{"compound": "ordered HfS₀.₅Te₁.₅", "space_group": "P3̄m1, #164", "method": "r2SCAN+rVV10", "energy of formation [eV per atom]": -1.2}
{"compound": "Ta2V3Rh", "space_group": "R-3m", "method": "SevenNet-0 (machine-learned potential)", "lowest optical phonon at the zone centre (negative if imaginary) [cm⁻¹]": 61.51}